Simulation summary

## amorphous In-Ga-Zn oxide (In:Ga:Zn = 1:4:1), O atom (neighbours Ga at 1.82 Å (which has 4 O), Ga at 1.90 Å (5 O), Ga at 1.96 Å (5 O); 2.24 Å from the defect) at an O vacancy holding one H (charge +1; as H on metal; the missing O was bonded to 1 In and 3 Ga; nearest metals Ga at 1.9 Å, Ga at 2.1 Å, Ga at 2.5 Å, In at 2.5 Å and Ga at 3.2 Å)
LAK on r2SCAN geometries results
remark: such values missed their lab check; a learned potential made the glass
¹⁷O quadrupole coupling constant (C_Q): 4.34 MHz
electric field gradient asymmetry parameter: 0.55

## amorphous Ga$_{2}$O$_{3}$, O atom (bonded to 3 Ga; 3.52 Å from the defect) at interstitial H (charge -1; as a hydroxyl; nearest metals Ga at 2.4 Å, Ga at 2.5 Å, Ga at 2.8 Å, Ga at 3.0 Å and Ga at 3.0 Å)
LAK on r2SCAN geometries results
remark: such values missed their lab check; a learned potential made the glass; metals trap two of the electrons; includes a lasting rearrangement of the glass; the sign means little, as η is near 1
¹⁷O quadrupole coupling constant (C_Q): 4.54 MHz

## amorphous InGaZnO_x (In/Ga/Zn molar ratio 3/1/2), O atom (bonded to 4 In; 2.96 Å from the defect) at an O vacancy with one H 3.3 Å away (charge -1; as H on metal; the missing O was bonded to 3 In and 1 Zn; the metals nearest to the vacant site are In at 1.7 Å, In at 2.1 Å, In at 2.5 Å, In at 2.7 Å and Zn at 3.7 Å)
LAK on r2SCAN geometries results
remark: such values missed their lab check; a learned potential made the glass; it may ionize in a larger cell; metals trap two of the electrons, and in HSE06 such forms are almost never as stable as charge +1
¹⁷O quadrupole coupling constant (C_Q): 2.42 MHz

## amorphous InGaZnO_x (In/Ga/Zn molar ratio 3/2/1), O atom (bonded to 1 In, 1 Ga and 2 Zn; 3.87 Å from the defect) at interstitial H (charge +1; as a hydroxyl; nearest metals Ga at 2.5 Å, In at 2.6 Å, In at 2.8 Å, In at 3.1 Å and In at 3.3 Å)
LAK on r2SCAN geometries results
remark: such values missed their lab check; a learned potential made the glass
¹⁷O quadrupole coupling constant (C_Q): -2.37 MHz